Calculated properties

- (101) tetragonal magnesium gold germanide Mg₅Au₄Ge surface (P4/mmm, #123), 9.5 Å film: r²SCAN+SOC (remark: doubtful) N(E) within ~0.2 eV of EF 0.273 states/eV per atom
- orthorhombic intermetallic Mg₆ZnGa (Fmmm, #69), magnesium-site tin (Sn_Mg) (next to 2 Ga, 8 Mg and 2 Zn), 1 in 24: GGA-PBEsol (remark: doubtful: it relaxed to a cell whose proportions differ from the given one's by over 8%) N(E) within ~0.4 eV of EF 0.393 states/eV per atom